- LaAg₅ (P6/mmm, hexagonal): MACE-MPA-0 (machine-learned potential) incompressibility 66 GPa
- hafnium mononitride (P-6m2, hexagonal): SevenNet-0 (machine-learned potential) G_Hill 106.3 GPa, Hill Young's modulus E_H 279.3 GPa, ΔE relative to the B1 phase 292.4 meV atom⁻¹, ν_H 0.313, v_L (polycrystal) 5.416 km s⁻¹, transverse elastic wave velocity in the polycrystal 2.824 km s⁻¹; vs lab value: HfN (cubic, Fm-3m): shear modulus = 202 GPa, Poisson's ratio = 0.25; HfN (rock salt, Fm-3m): Young's modulus = 498 GPa (orientation average from single-crystal elastic constants)
- W₂Mo₂Se₇Te (Pm, monoclinic), under biaxial strain of +2% in the (001) plane: PBE0@PBE calculated bandgap energy 1.8 eV
- Zn2BiNbN4 (Pm), +1.5% biaxial strain in the (010) plane: PET-OMAD-S (machine-learned potential) E_strain 4.372 meV atom⁻¹, average in-plane stress (tensile positive) 3.502 GPa
- CuSn₃O₄ (P4mm, tetragonal), at a pressure of 3 GPa: r²SCAN+rVV10 average volume per atom 15 Å³/atom
- HfIrGe₂Si₂ (C2, monoclinic), at a pressure of 5 GPa: LDA average volume per atom 15 Å³/atom
- SnHgSeTe (R3m, rhombohedral): rVV10 calculated bandgap energy 0.0 eV
- PbZnSSe (P3m1, trigonal), under uniaxial strain of +3% in the [0001] direction: rev-vdW-DF2 unit-cell edge length a 3.925 Å, unit-cell edge length c 7.540 Å, mass density 6.333 g/cm^3, average nearest-neighbor distance ⟨d_NN⟩ 2.591 Å, shortest center-to-vertex distance in the Se coordination polyhedron 2.831 Å, longest Se–X distance (X = first-shell neighbor) 3.267 Å